compound; symmetry; system; method; result
RbCuMnS₂; #119; -; GGA-PBEsol; largest single-site spin moment (m_max) 4.047 μ_B
La₃Ag₂Zn; -; (110)-cut slab, about 11 Å thick ({110} on the underlying cubic axes), with Y for the outermost La; GGA-PBEsol; "average nearest-neighbor distance 3.014 angstrom; separation of the outermost nuclei along the surface normal 7.624 angstrom; nearest-neighbor distance between a substituted site and the rest of the film 2.916 angstrom"